Relaxed structures from a DFT study of the aqueous cleavage of the Ge-Si bond of GeH(SiH3)2-SiH3 (a cluster model of SiGe) by acid hydrolysis with H3O⁺; 3 further explicit waters

They can include metastable forms and fragments. Learned potentials proposed many of the starting structures.

The reactants' complex (1 Ge, 19 H, 4 O and 3 Si atoms, charge +1, singlet), relaxed in B3LYP-D4 in a continuum of water:
27
pbc="F F F"
Si -0.449 -2.147 -1.202
Ge 0.284 0.118 -1.435
Si -1.555 1.611 -1.106
Si 1.217 0.449 -3.614
O 1.743 -1.67 1.686
O 0.165 0.063 2.755
O -2.293 -0.58 2.35
O 0.645 2.373 1.719
H 0.698 -3.09 -1.253
H -1.378 -2.474 -2.316
H -1.173 -2.342 0.081
H 1.384 0.414 -0.391
H -1.112 3.026 -1.201
H -2.573 1.367 -2.162
H -2.192 1.396 0.218
H 1.688 1.849 -3.778
H 0.188 0.173 -4.65
H 2.368 -0.465 -3.839
H 0.793 -0.622 2.328
H 2.22 -1.263 0.944
H -2.563 -1.31 2.93
H -0.804 -0.204 2.566
H 0.353 0.98 2.341
H 1.241 2.267 0.958
H 2.434 -1.977 2.295
H -2.442 -0.908 1.448
H 1.113 2.967 2.328

The products' complex (1 Ge, 19 H, 4 O and 3 Si atoms, charge +1, singlet), relaxed in B3LYP-D4 in a continuum of water:
27
pbc="F F F"
Si 2.153 1.392 -1.569
Ge 0.636 -0.468 -1.671
Si -1.393 -0.238 -2.931
Si -2.756 -2.326 0.594
O 1.887 -0.821 1.883
O -0.95 1.477 1.126
O 1.462 1.857 2.424
O 0.022 -0.662 0.141
H 1.409 2.591 -1.114
H 2.714 1.623 -2.923
H 3.242 1.077 -0.612
H 1.335 -1.826 -1.847
H -1.005 0.109 -4.321
H -2.203 0.854 -2.341
H -2.15 -1.511 -2.915
H -3.017 -1.017 -0.048
H -4.046 -3.04 0.772
H -1.867 -3.142 -0.266
H 2.763 -0.972 1.495
H 1.874 0.132 2.143
H -0.167 1.732 1.67
H -0.456 0.173 0.512
H 2.047 2.476 1.958
H -1.674 1.335 1.756
H 1.48 2.143 3.351
H -2.13 -2.12 1.923
H 0.787 -0.828 0.81

An intermediate (1 Ge, 19 H, 4 O and 3 Si atoms, charge +1, singlet), relaxed in B3LYP-D4 in a continuum of water:
27
pbc="F F F"
Si -2.417 -2.023 -0.937
Ge -2.081 -0.623 0.991
Si -2.153 1.779 0.925
Si 0.826 -0.583 2.064
O 3.567 0.485 -0.953
O 1.574 2.382 -0.986
O -0.32 0.454 -1.341
O 1.603 -1.428 -0.856
H -2.737 -1.151 -2.088
H -3.552 -2.922 -0.624
H -1.178 -2.798 -1.167
H -2.405 -1.272 2.351
H -3.059 2.231 2.008
H -2.669 2.191 -0.397
H -0.779 2.278 1.163
H 0.178 -0.074 3.287
H 1.598 0.44 1.345
H 1.467 -1.898 2.237
H 2.95 -0.287 -0.911
H 4.082 0.442 -0.134
H -0.754 0.597 -2.195
H 2.353 1.776 -0.915
H 1.476 2.774 -0.105
H 0.31 1.214 -1.236
H -0.344 -0.912 1.077
H 0.857 -0.864 -1.172
H 1.607 -2.208 -1.43
